SiHCl3 adsorbed on bare hexagonal La2O3(0001), coverage 0.83 per nm², reacted: split into SiHCl2 (on La and O) and Cl (on La), 1 Si-Cl bond opened by RPBE-D3//r2SCAN+rVV10 (remark: not checked against measurements; other products may be lower) -> reactive adsorption energy from the gas (negative if exothermic) -2.02 eV
molybdenum hemicarbide (Pbcn), sodium diffusion via vacancies, substituting for Mo, with an Mo vacancy partner, cell setting a < c < b by optB86b-vdW on r2SCAN geometries (remark: not checked against measurements) -> solute–vacancy binding energy (positive = attractive) 0.82 eV
1L Al2SSe2 (α-In2Se3 prototype, bottom→top Se-Al-S-Al-Se), in a form with sixfold metals and the middle anion centred (AbCaB), on its own relaxed lattice by r2SCAN+rVV10 (remark: not checked against measurements) -> energy relative to the polar form 375.90 meV per 5-atom cell
titanium disilicide (Cmcm), freestanding (001) thin film (t = 0.71 nm), at 300 K, for charge transport in the [100] direction in a slab of 4 atomic planes by r2SCAN meta-GGA (remark: not checked against measurements) -> ballistic electrical conductance per unit width with a rigid -0.2 eV shift of the Fermi level 4.55 G₀/nm, ballistic electrical conductance per unit width with a rigid -0.1 eV shift of the Fermi level 4.63 G₀/nm, ballistic electrical conductance per unit width with a rigid +0.1 eV shift of the Fermi level 4.20 G₀/nm, ballistic electrical conductance per unit width with a rigid +0.2 eV shift of the Fermi level 3.50 G₀/nm